formula & symmetry & functional & Cs2Li2TiTe4–Cs2Ag2TiTe4 mixing energy (C222 endmembers as reference) [meV per atom] \\
\hline
Cs2LiAgTiTe4 & P2 & PET-MAD-S 1.6 (machine-learned potential) & -3.454 \\